According to SG4, Pd2Ga3 (P-3m1) has a N(E) within ~0.2 eV of EF of 0.289 states/eV per atom.
At the r2SCAN meta-GGA level, HgZn4STe4 (R3m) (+1% uniaxial strain along [1-100]) (remark: without LO-TO splitting) shows a highest optical phonon frequency at Γ of 305 1/cm.
According to HSE06 hybrid DFT, CuGeSb (P213) has a lowest ω_opt(Γ) (< 0 if imaginary) of 29.71 1/cm.
At the PET-OMat-S (machine-learned potential) level, trigonal Rh9WCr2 (P-3m1) shows a modulus of rigidity (Hill average) of 148.7 GPa, an aggregate Young's modulus Y (VRH) of 363.6 GPa, a C11 of 442.4 GPa, a C12 of 121.9 GPa, a C13 of 92.72 GPa and a C33 of 466.7 GPa.
According to MS2, rhombohedral ZnAgNiY (R3m) (remark: doubtful: it includes the strain energy of another functional's geometry) has a heat of formation of -0.24 eV/atom.
At the PET-MAD-S 1.6+D3(BJ) (machine-learned potential) level, tetragonal Al2PAs (P-4m2) (biaxially strained by -1% in the (110) plane) shows a volume per atom of 21.2 A^3/atom.
According to DFT (PBEsol), MnPt3Ga2 (P-3m1) (remark: not the ground state) has a volume per atom of 14.6 A^3/atom.
According to r2SCAN meta-GGA, Sn3InO (Pm-3m) (-1% biaxial strain in the (001) plane) has a ρ of 7.099 g cm⁻³, a ⟨dNN⟩ of 2.618 Å, a shortest bond length from Sn to its first coordination sphere of 2.409 Å, a longest center-to-vertex distance in the Sn coordination polyhedron of 2.453 Å and a strain along the (001) plane normal of 0.812 %.
According to r2SCAN+rVV10+SOC, CrGa2S4 (P-3m1) (-1.5% biaxial strain in the (0001) plane) has a calculated band gap of 0.00 eV.
According to HSE12s, α-NSe (at p = 0.5 GPa) has a calculated minimum vertical band gap of 2.708 eV.
According to DFT (PBEsol), rhombohedral AlGa4N2As3 (R3m) (biaxially strained by +1% in the (0001) plane) has a lowest ω_opt(Γ) (< 0 if imaginary) of 45.79 1/cm.
According to HSE06 hybrid DFT, RhIr2 (I4/mmm) (on the lattice of RhCu2) has a N(E) within ~0.2 eV of EF of 0.664 states/eV per atom and a mean carrier speed at the Fermi energy of 8.509 10⁵ m/s.